According to HSE06-D3//r2SCAN+rVV10, ZrCp(NMe2)3 adsorbed on β-Si3N4(0001) with 6.0 F and 6.0 NH per nm² (non-dissociative adsorption, θ = 0.67 nm⁻²) (remark: not checked against measurements) has a binding energy to the surface (negative if bound) of -0.77 eV.
At the RPBE//rev-vdW-DF2 level, atomic F adsorbed on Ir(111) precovered with 13.6 F per nm² (1.03 nm² cell) (remark: the same calculation in rev-vdW-DF2 missed its lab check on clean surfaces) shows a ΔE_ads (negative for stable adsorption) of -2.92 eV and a ΔΔE_ads vs. clean surface (positive = weaker binding) of 0.27 eV.
According to RPBE-D3//r2SCAN+rVV10, adsorbed H2O on amorphous SiO2 at an OH coverage of 4.1 groups per nm² (non-dissociative adsorption, θ = 0.69 nm⁻²) (remark: the same calculation in r2SCAN+rVV10 missed its lab check; one small patch, and a learned potential made the glass; the surface is metastable, as it has a lower form) has a binding energy to the surface (negative if bound) of -0.68 eV.
At the optB88-vdW//rev-vdW-DF2 level, Hacac* on Mo(110) (Hacac: acetylacetone (enol)) (remark: the same calculation in rev-vdW-DF2 missed its lab check) shows a ΔE_ads (negative for stable adsorption) of -2.45 eV and a formation energy (gas-phase references: CH4, H2O, H2) of 2.78 eV.
At the ωB97M-V//r2SCAN+rVV10 level, InMe3 adsorbed on Ge(100)-(2×1), with one OH and one H on each dimer, and every OH on the same side of the row (non-dissociative adsorption, θ = 0.78 nm⁻²) (remark: not checked against measurements; at best metastable, as a reacted form is lower in r2SCAN+rVV10) shows a binding energy to the surface (negative if bound) of -1.11 eV.
At the r2SCAN+rVV10 level, the HI/α-Al2O3(0001) adsorption system, bare surface (non-dissociative adsorption, θ = 0.73 nm⁻²) (remark: not checked against measurements; at best metastable, as a reacted form is lower in r2SCAN+rVV10) shows a binding energy to the surface (negative if bound) of -0.56 eV.
At the r2SCAN+rVV10 level, C2H4 adsorption on TiN(111) carrying a complete O overlayer in the positions of the next N plane (non-dissociative adsorption, θ = 1.08 nm⁻²) (remark: not checked against measurements; an idealized termination) shows a binding energy to the surface (negative if bound) of -0.22 eV.
At the rev-vdW-DF2 level, cyclo[CH2CH2CH2CH2CH2] adsorbed on Si-terminated Mo3Si(110) (remark: this method missed its lab check) shows a ΔE_ads (negative for stable adsorption) of -0.48 eV and a ΔEf [CH4(g)/H2(g) reference] of 2.97 eV.
According to rev-vdW-DF2, Hf(NMe2)4 adsorbed on bare NiSi(010), in the setting Pnma, whose b is the shortest axis (non-dissociative adsorption, θ = 0.44 nm⁻²) (remark: not checked against measurements; partly dissociated, with a bond stretched by over 18%; the thin slab distorts; the surface is metastable, as it has a lower form) has a binding energy to the surface (negative if bound) of -3.18 eV.
At the HSE06-D3//r2SCAN+rVV10 level, SnCl4 adsorbed on Si(100)-(2×1), with one H on each dimer atom (coverage 0.85 per nm², intact) (remark: not checked against measurements; at best metastable, as a reacted form is lower in r2SCAN+rVV10) shows a binding energy to the surface (negative if bound) of -0.57 eV.
At the ωB97M-V//r2SCAN+rVV10 level, HF adsorbed on aminated monoclinic HfO2(001), with 3.8 bridging NH2 and 3.8 bridging OH per nm² (non-dissociative adsorption, θ = 0.95 nm⁻²) (remark: not checked against measurements; the surface is metastable, as it has a lower form; at best metastable, as a reacted form is lower in r2SCAN+rVV10) shows a binding energy to the surface (negative if bound) of -0.38 eV.
At the RPBE//rev-vdW-DF2 level, PH3/MoSi2(110) (tetragonal phase, Mo/Si-terminated) (remark: the same calculation in rev-vdW-DF2 missed its lab check) shows a ΔE_ads (negative for stable adsorption) of -1.01 eV.
According to rev-vdW-DF2, CH2CHI adsorbed on the Rh (111) facet (remark: this method missed its lab check; some starts fell apart, so it may be short-lived) has a ΔE_ads (negative for stable adsorption) of -2.12 eV and a formation energy (gas-phase references: CH4, HI, H2) of 0.75 eV.
At the RPA@PBEsol//r2SCAN+rVV10 level, aniline adsorbed on Si0.5Ge0.5(100)-(2×1), with one H on each dimer atom (non-dissociative adsorption, θ = 0.82 nm⁻²) (remark: not checked against measurements; one random arrangement of the alloy) shows a binding energy to the surface (negative if bound) of -0.35 eV.
At the optB88-vdW//rev-vdW-DF2 level, HBr adsorbed on Si-terminated tetragonal WSi2(112) (remark: the same calculation in rev-vdW-DF2 missed its lab check) shows a ΔE_ads (negative for stable adsorption) of -0.34 eV.
At the rev-vdW-DF2 level, Ti(C6H6)2/C54-TiSi2(111) (Si-terminated) (remark: this method missed its lab check) shows a ΔE_ads (negative for stable adsorption) of -1.06 eV and a formation energy relative to Ti(s), CH4(g) and H2(g) of 11.55 eV.
At the r2SCAN+rVV10 level, O2 on hydroxylated wurtzite ZnO(0001) (5.6 bridging OH/nm²) (non-dissociative adsorption, θ = 0.92 nm⁻²) (remark: not checked against measurements; the slab has an unscreened polarization field) shows a binding energy to the surface (negative if bound) of -0.22 eV.
At the r2SCAN+rVV10 level, Ti(NMe2)4 adsorbed on fluorinated monoclinic ZrO2(-111), with 18.0 F per nm² (non-dissociative adsorption, θ = 0.75 nm⁻²) (remark: not checked against measurements; the surface is metastable, as it has a lower form; a bond of the surface opens) shows a binding energy to the surface (negative if bound) of -1.25 eV.
According to r2SCAN+rVV10//rev-vdW-DF2, Al(Me-amd)(CH3CH(CH2)CH3)2 on the mixed Al/Ni termination of NiAl(110) (Me-amd: N,N'-dimethylacetamidinate) (remark: the same calculation in rev-vdW-DF2 missed its lab check) has a ΔE_ads (negative for stable adsorption) of -1.67 eV and a formation energy w.r.t. Al(s) + CH4(g) + NH3(g) + H2(g) of 7.97 eV.
According to r2SCAN+rVV10//rev-vdW-DF2, NH3 adsorbed on Ru(0001) precovered with 2.5 acac per nm² (1.59 nm² cell, acac: acetylacetonate) (remark: the same calculation in rev-vdW-DF2 missed its lab check on clean surfaces) has a ΔE_ads (negative for stable adsorption) of -1.48 eV.
At the vdW-DF2 level, adsorbed C2H6 on bare W(110) (non-dissociative adsorption, θ = 0.88 nm⁻²) (remark: the same calculation in r2SCAN+rVV10 missed its lab check) shows a binding energy to the surface (negative if bound) of -0.20 eV.
At the vdW-DF2 level, ethanethiol on the clean Cu(111) surface (non-dissociative adsorption, θ = 1.14 nm⁻²) (remark: the same calculation in r2SCAN+rVV10 missed its lab check) shows a binding energy to the surface (negative if bound) of -0.49 eV.
According to RPBE, PH3 adsorbed on bare Ni(111) (coverage 1.20 per nm², intact) (remark: the same calculation in r2SCAN+rVV10 missed its lab check; at best metastable, as a reacted form is lower in r2SCAN+rVV10) has a binding energy to the surface (negative if bound) of -0.83 eV.
According to HSE06-D3//r2SCAN+rVV10, H2O adsorbed on bare amorphous InGaZnO4 (coverage 0.86 per nm², intact) (remark: not checked against measurements; one small patch, and a learned potential made the glass; at best metastable, as a reacted form is lower in r2SCAN+rVV10) has a binding energy to the surface (negative if bound) of -1.36 eV.